{"compound": "Ba4InO8Sb", "space_group": "Cmmm, orthorhombic", "method": "DFT-PBEsol", "Wulff-shape surface energy Σγ_hkl A_hkl/ΣA_hkl [J/m²]": 0.74, "percentage area of the main crystallographic form in the equilibrium habit [%]": 38, "flatness of the minimum-surface-energy crystal shape": 1.345, "crystal elongation from the Wulff construction": 1, "equilibrium crystal shape (ECS) sphericity Ψ": 0.89, "ΔEf (5 nm particle) [eV per atom]": -2.289}
{"compound": "PbCN2", "space_group": "Pnma", "method": "r²SCAN+rVV10", "computed band gap [eV]": 1.97}
{"compound": "Na4CrO5", "space_group": "P-1", "method": "r²SCAN+U", "volume per atom [Å^3/atom]": 15.9}
{"compound": "Ca8CuO32Sr23", "space_group": "Pmmm, orthorhombic", "method": "r²SCAN0", "E_f [eV per atom]": -2.90}
{"compound": "BaGeMg3N4", "space_group": "Cm, monoclinic", "method": "HSE06 with spin-orbit coupling where it matters, over all directions", "electron band mass [m_0]": 0.40}
{"compound": "Na3SbTe3", "space_group": "P2_13, cubic", "method": "r²SCANh", "computed direct gap Eg^dir [eV]": 2.33, "computed band gap including spin-orbit coupling [eV]": 2.10, "mass per unit volume [g/cm³]": 4.25, "ΔE vs. competing phases [meV per atom]": 3}
{"compound": "Ca5Ge2N6", "space_group": "C2/c, monoclinic", "system": "(11-2) surface", "method": "r²SCAN+rVV10", "surface formation energy [J/m²]": 1.14}
{"compound": "GaN2V3", "space_group": "P6_3/mmc, hexagonal", "method": "DFT-r2SCAN", "site magnetic moment (max.) [μ_B]": 1.07, "magnetic polarization J [T]": 0.00, "Fermi-level spin polarization magnitude [%]": 0.00}